- zinc-blende Si0.5Ge0.5, Sb on the Si site complexed with P on the Ge site, an ordered alloy, charge 0, atom: P with 3 Si at 2.26 to 2.27 Å, part of the defect: r²SCAN ground-state q_Bader(P) -1.49 e
- Si DB backed by three Si atoms near the Si(001)/SiO2 interface, 0.7 Å into the Si from interface 2, total charge 0, reaction: Si-H → bare Si + H in a nearby bond: r²SCAN (remark: one path at one site in one model; the products have a lower arrangement; the same calculation in HSE06 missed its lab check) E_a,rev 0.29 eV, energy change of the reaction (products minus reactants) 1.95 eV
- 4H-SiC (P63mc) at a substitutional Tl doping level of 7.6×10²⁰/cm³ (1.56% of Si lattice sites), r2SCAN cell dimensions of the dopant-free crystal, periodic neutral dopants, h site 4-fold coordinated by C, local point group 3m, spin-orbit effects excluded: TASK on r2SCAN geometries (remark: not checked against measurements; another form is close in energy, and other methods may prefer it; its carriers are neither clearly free nor bound; the valence band edge is ill-defined) calculated mean energy of the minority-spin in-gap impurity band above the valence band maximum 0.24 eV, calculated E_min − E_V for the minority-spin impurity band in the band gap 0.15 eV, calculated highest energy of the dopant-induced gap band in the minority spin channel with respect to the VBM 0.34 eV, occupancy of the minority-spin in-gap impurity band 18 %, Tl character of the minority-spin in-gap impurity band 13 %, weight of the minority-spin in-gap impurity band on the neighbors of Tl 30 %
- the reaction Al(C2H5)2(acac)* → Al(C2H5)(acac)* + C2H5* on Al/Cu-terminated η2-CuAl(001) (axes b < c < a), acac: acetylacetonate: harmonic transition-state theory on r2SCAN+rVV10//rev-vdW-DF2 (remark: the same calculation in rev-vdW-DF2 missed its lab check on barriers; the saddle has no imaginary mode on a rigid slab) log10 of the rate constant of the forward reaction in s⁻¹ at 200 °C 7.4, log10 of the rate constant of the forward reaction in s⁻¹ at 300 °C 8.2, log10 of the rate constant of the forward reaction in s⁻¹ at 400 °C 8.8, base-10 logarithm of the per-site reverse rate constant in s⁻¹ at 300 °C and unit coverages 2.4, log10 of the reaction probability per incident gas molecule at 300 °C 0.0
- HBr-treated bixbyite Y2O3(111) (bare before treatment, 0.5 HBr/nm² adsorbed), 1.94 nm² supercell: r2SCAN+rVV10 (remark: from a provisional projection) initial-state average ICOHP of the back bonds to O left unbroken, for surface Y that gains 1 added Br neighbours -4.04 eV, ICOHP_avg,after of retained Y–O back bonds for surface Y coordinated by 1 added Br -3.74 eV
- the gas-phase oxidative addition Pt(CH3)2(CO)2 + CH3OH → PtH(CH3O)(CH3)2(CO)2: transition-state theory with Eckart tunneling on r2SCAN-D4//ωB97X-D3(BJ) (remark: the same calculation in ωB97M-V missed its lab check on rates; may be far slower at low pressure) base-10 logarithm of the limiting high-pressure rate constant k_∞ in cm³ molecule⁻¹ s⁻¹ at 100 °C -48.6, base-10 logarithm of the limiting high-pressure rate constant k_∞ in cm³ molecule⁻¹ s⁻¹ at 200 °C -41.5, base-10 logarithm of the limiting high-pressure rate constant k_∞ in cm³ molecule⁻¹ s⁻¹ at 300 °C -36.8, base-10 logarithm of the limiting high-pressure rate constant k_∞ in cm³ molecule⁻¹ s⁻¹ at 400 °C -33.5
- wurtzite aluminum nitride, Pt on the Al site, charge +1, spin 1, about C3v symmetry, nucleus: Al with 4 N at 1.87 to 1.91 Å, 2.99 Å from the atom with the most spin, mean of 3 alike: HSE06 (remark: the sign means little, as η is near 1) ²⁷Al C_Q -4.70 MHz, nuclear quadrupole coupling asymmetry η 0.99
- Si (silicon) (Fd-3m), N interstitial at the vacancy-type Frank partial, Burgers vector 1/3⟨111⟩, line along ⟨110⟩, fault plane (111), core structure: 5/7 ring, with every atom fourfold, one defect per 15.4 Å of line: dielectric-dependent r2SCAN hybrid on r2SCAN geometries (remark: the same calculation in r2SCAN missed its lab check) E_b to the dislocation (q = 0, E_b > 0 attractive) 2.51 eV
- a-Ga2O3, O atom (bonded to 3 Ga; 3.53 Å from the defect) at interstitial H (charge -1; as H on metal; nearest metals Ga at 1.6 Å, Ga at 2.8 Å, Ga at 2.9 Å, Ga at 3.0 Å and Ga at 3.2 Å): r²SCAN (remark: such values missed their lab check; a learned potential made the glass; usually not the lowest form at this charge) ¹⁷O NMR quadrupolar coupling parameter C_Q 6.49 MHz, asymmetry parameter of the nuclear quadrupole interaction 0.47
- polar o-phase (Pca21) HfO2 (100) film with 6 layers of metal ions and vacuum on both sides, Lu-doped in the outermost cation plane, 2 Hf replaced and 1 O removed per 1×2 cell of 51 Å², no adsorbates, polar axis c: one-shot HSE06 on r2SCAN+rVV10 orbitals and geometries (remark: not checked against measurements; the doped film is only metastable; the k-mesh can miss a band edge; 4f levels left out) IP (surface near the dopants) 7.74 eV, ionization energy at the surface far from the dopants 8.45 eV, χ (dopant-side surface) 2.80 eV, E_EA at the face opposite the dopant side 3.50 eV, calculated electronic band gap (counting any surface states) 4.95 eV
- OH-terminated α-cristobalite SiO2(101) with 4.9 single Si-OH groups per nm², band of the skeletal bend at C bonded to three C and Hf (mixed with the C-C stretch of CH3 bonded to C; the higher in wavenumber of 2 such; 2 modes per cell) at the reacting site after the step O-H* + Hf(MeCp)2Me(OMe) → O-Hf(MeCp)Me(OMe)* + MeCpH, 1.6 nm² surface cell: PBEsol (remark: not checked against measurements; the product may have lower forms; rough, from few k-points) IR intensity per cell summed over both in-plane directions 3.1 km/mol
- one Cs atom on free-standing monolayer 1H-MoSe2 with O in place of one Se of the upper face: rev-vdW-DF2 on r2SCAN+rVV10 geometries (remark: the same calculation in r2SCAN+rVV10 missed its lab check) E_sheet + E_free atom − E_sheet+atom at the most stable site 2.13 eV, saddle-point energy for permeation relative to the free atom 7.79 eV, energy of the most strongly bound site measured from the adatom state on the pristine sheet -0.66 eV, energy change from an adatom on the pristine sheet to the transition state for crossing the sheet 9.26 eV
- a-InGaZnO (In:Ga:Zn = 2:1:2), O atom (bonded to 2 Ga and 1 Zn; 3.36 Å from the defect) at two interstitial H from a split H2 (charge 0; as one H on metal and a hydroxyl; the metals nearest to either H are In at 1.9 Å, Zn at 2.4 Å, Zn at 2.4 Å, Zn at 2.5 Å and Zn at 2.5 Å): r²SCAN (remark: such values missed their lab check; a learned potential made the glass) ¹⁷O NMR quadrupolar coupling parameter C_Q 3.82 MHz, asymmetry parameter of the nuclear quadrupole interaction 0.45
- ScF3(100) at its fivefold site, reaction Sc(SCH3)3* → Sc vacancy + Sc(SCH3)3(g) at a top Sc atom (originally bonded to 5 F), 1.62 nm² supercell: rev-vdW-DF2//r2SCAN+rVV10 (remark: not checked against measurements; a state may be metastable; includes a rearrangement of the surface; the vacancy's form may be peculiar to r2SCAN+rVV10) energy required for desorption of the etch product 5.32 eV
- added Ir atom in a-WO3, defect charge +3, ensemble average over cells: DD-PBE0 on r2SCAN geometries (remark: not checked against measurements; a learned potential made the glass; a saddle is unconfirmed; the glass settles at the lowest site, which raises the barrier; may be too low, as a lower state was found; a lower path may be missing) barrier for 10 Å migration out of its deepest site 4.02 eV
- HfZrO4 (Cmmm), Ta on Zr's site: DD-RSH-CAM (remark: spin-orbit coupling matters here, and is left out; less sure for a partly filled d or f shell; the carriers may be the host's own; a charge may not be stable; this method missed its lab check) E_c − ε(1−/0) 0.60 eV